Crystal & Symmetry & System & Method & Result & measured \\
\hline
ordered Hf0.5Zr0.5 & P-6m2 & - & DFT-LDA & density 10.51 g/cm^3; E_hull (compound itself excluded from the hull) 30 meV atom⁻¹; density of states at the Fermi energy 0.88 per eV per atom & - \\
orthopyroxene LiInGe2O6 & - & - & r2SCAN meta-GGA & density 4.99 g/cm^3; E_hull (compound itself excluded from the hull) 5 meV atom⁻¹; energy of cohesion 4.80 eV per atom & - \\
potassium titanium sulfide (KTi4S8) & R-3m & - & r2SCAN meta-GGA & density 2.51 g/cm^3; E_hull (compound itself excluded from the hull) -1 meV atom⁻¹; energy of cohesion 4.92 eV per atom; density of states at the Fermi energy 0.42 per eV per atom & - \\
Nb2CoGa3 intermetallic & P63/mmc & - & r2SCAN meta-GGA & density 8.63 g/cm^3; E_hull (compound itself excluded from the hull) -11 meV atom⁻¹; energy of cohesion 4.74 eV per atom; density of states at the Fermi energy 0.44 per eV per atom & - \\
Sr2Ca2MnFe3O12 & Pm & - & r2SCAN+U & density 5.05 g/cm^3; E_hull (compound itself excluded from the hull) 26 meV atom⁻¹; density of states at the Fermi energy 0.11 per eV per atom & - \\
strontium copper oxide (Sr4Cu2O7) & C2/m & - & r2SCAN+U & density 5.44 g/cm^3; E_hull (compound itself excluded from the hull) 46 meV atom⁻¹; density of states at the Fermi energy 0.16 per eV per atom & - \\
NiMnF6 & R-3 & - & r2SCAN+U & density 4.12 g/cm^3; E_hull (compound itself excluded from the hull) -75 meV atom⁻¹ & - \\
zirconium tantalum carbide (ZrTa3C4) & I4/mmm & - & r2SCAN meta-GGA & density 12.30 g/cm^3; E_hull (compound itself excluded from the hull) 17 meV atom⁻¹; energy of cohesion 8.28 eV per atom; density of states at the Fermi energy 0.29 per eV per atom & - \\
CdGaPS & Pca21 & - & r2SCAN meta-GGA & density 4.51 g/cm^3; E_hull (compound itself excluded from the hull) 29 meV atom⁻¹; energy of cohesion 3.20 eV per atom & - \\
Li2PtAl intermetallic & F-43m & - & r2SCAN meta-GGA & density 7.21 g/cm^3; E_hull (compound itself excluded from the hull) -17 meV atom⁻¹; energy of cohesion 3.83 eV per atom; density of states at the Fermi energy 0.33 per eV per atom & - \\
ThPdAl & P-62m & - & r2SCAN meta-GGA & density 9.46 g/cm^3; E_hull (compound itself excluded from the hull) -61 meV atom⁻¹; energy of cohesion 5.37 eV per atom; density of states at the Fermi energy 0.45 per eV per atom & - \\
GeSe2 & P-3m1 & - & vdW-DF3-opt2 & density 5.63 g/cm^3; E_hull (compound itself excluded from the hull) 76 meV atom⁻¹; density of states at the Fermi energy 0.35 per eV per atom & GeSe2 (orthorhombic): density = 4.345 g/cm³ \\
Ni2B & I4/mcm & - & r2SCAN+rVV10 & density 8.38 g/cm^3; E_hull (compound itself excluded from the hull) -24 meV atom⁻¹; energy of cohesion 5.67 eV per atom; density of states at the Fermi energy 0.57 per eV per atom & density = 8.05 g/cm³ (tetragonal, theoretical density from lattice) \\
Ca8Tm4CuGa4Se20 & P1 & ISPIN = 1 & r2SCAN+rVV10 & density 5.41 g/cm^3; density of states at the Fermi energy 0.098 per eV per atom & - \\
Lu5NiPb3 intermetallic & P-62m & - & r2SCAN+rVV10 & density 11.70 g/cm^3; energy of cohesion 4.70 eV per atom; density of states at the Fermi energy 0.647 per eV per atom & - \\
rubidium silver niobium sulfide (Rb2AgNbS4) & Fddd & - & r2SCAN+rVV10 & density 3.58 g/cm^3; E_hull (compound itself excluded from the hull) -10 meV atom⁻¹; energy of cohesion 4.16 eV per atom & - \\
Ti4CN3 & R-3m & - & r2SCAN+rVV10 & density 5.31 g/cm^3; E_hull (compound itself excluded from the hull) 11 meV atom⁻¹; energy of cohesion 7.01 eV per atom; density of states at the Fermi energy 0.34 per eV per atom & - \\
ordered Mg0.75Cd0.25 & Pm-3m & - & r2SCAN+rVV10 & density 3.60 g/cm^3; E_hull (compound itself excluded from the hull) 19 meV atom⁻¹; energy of cohesion 1.74 eV per atom; density of states at the Fermi energy 0.38 per eV per atom & - \\
Zr2Cu2Ga3 intermetallic & Cmcm & - & r2SCAN+rVV10 & density 7.62 g/cm^3; E_hull (compound itself excluded from the hull) 11 meV atom⁻¹; energy of cohesion 4.71 eV per atom; density of states at the Fermi energy 0.25 per eV per atom & - \\
scandium nickel arsenide (ScNi3As2) & C2/m & - & r2SCAN meta-GGA & density 7.41 g/cm^3; E_hull (compound itself excluded from the hull) 5 meV atom⁻¹; energy of cohesion 4.63 eV per atom; density of states at the Fermi energy 0.52 per eV per atom & - \\
Fe6Sn23 intermetallic & Fm-3m & - & r2SCAN meta-GGA & density 7.62 g/cm^3; E_hull (compound itself excluded from the hull) 239 meV atom⁻¹; energy of cohesion 3.31 eV per atom; density of states at the Fermi energy 0.55 per eV per atom & - \\
gallium aluminum oxide (Ga2Al4O9) & P-3c1 & - & r2SCAN meta-GGA & density 4.88 g/cm^3; E_hull (compound itself excluded from the hull) 14 meV atom⁻¹; energy of cohesion 5.93 eV per atom & - \\
Nb3Ni intermetallic & Pm-3n & - & r2SCAN meta-GGA & density 8.60 g/cm^3; E_hull (compound itself excluded from the hull) 59 meV atom⁻¹; energy of cohesion 6.05 eV per atom; density of states at the Fermi energy 0.95 per eV per atom & - \\
AlGeO3 & P-31m & - & DFT (PBEsol) & density 4.18 g/cm^3; E_hull (compound itself excluded from the hull) 14 meV atom⁻¹ & - \\
SrMg3SiN4 & I41/a & - & r2SCAN meta-GGA & density 3.62 g/cm^3; E_hull (compound itself excluded from the hull) -48 meV atom⁻¹; energy of cohesion 4.60 eV per atom & - \\
titanium iron cobalt silicide (TiFeCo4Si2) & P4/mmm & - & r2SCAN meta-GGA & density 7.25 g/cm^3; E_hull (compound itself excluded from the hull) 15 meV atom⁻¹; energy of cohesion 5.23 eV per atom; density of states at the Fermi energy 0.15 per eV per atom & - \\
Ti3Mn2Rh intermetallic & P4/mmm & - & r2SCAN meta-GGA & density 7.22 g/cm^3; E_hull (compound itself excluded from the hull) 11 meV atom⁻¹; energy of cohesion 4.74 eV per atom; density of states at the Fermi energy 0.45 per eV per atom & - \\
pyrochlore Sn2Ta2O7 & - & - & r2SCAN meta-GGA & density 7.87 g/cm^3; E_hull (compound itself excluded from the hull) 137 meV atom⁻¹; energy of cohesion 6.21 eV per atom & density = 8.33 g/cm³ (sukulaite, synthetic) \\
magnesium cadmium zinc selenide (MgCd15Zn16Se32) & I-4m2 & - & HSEsol & density 5.49 g/cm^3; E_hull (compound itself excluded from the hull) 14 meV atom⁻¹ & - \\
LuHfN2 & R-3m & - & r2SCAN meta-GGA & density 12.90 g/cm^3; E_hull (compound itself excluded from the hull) -9 meV atom⁻¹; energy of cohesion 7.09 eV per atom; density of states at the Fermi energy 0.21 per eV per atom & - \\
CsCl-type VTc & - & - & r2SCAN meta-GGA & density 9.10 g/cm^3; E_hull (compound itself excluded from the hull) -97 meV atom⁻¹; energy of cohesion 5.90 eV per atom; density of states at the Fermi energy 0.32 per eV per atom & - \\
chalcopyrite MgSiP2 & I-42d & - & r2SCAN+rVV10 & density 2.29 g/cm^3; E_hull (compound itself excluded from the hull) -78 meV atom⁻¹; energy of cohesion 3.95 eV per atom & density = 2.29 g/cm³ (chalcopyrite, from lattice constants) \\